DFT results

Formula  System  Functional  Shortest Rh–Rh bond length [Å]  Maximum bond distance r_max(Rh–Rh) [Å]  Distance from surface Rh to the bonded Zr atom of the adsorbate [Å]
clean Rh(111)  surface Rh atom (bonded to 9 Rh, and to Zr of the adsorbate; 0.1 Å below the adsorbate-free surface's top heavy atom) beside intact adsorbed ZrCl4, θ = 1.01 nm⁻²  r²SCAN+rVV10  2.61  2.77  2.35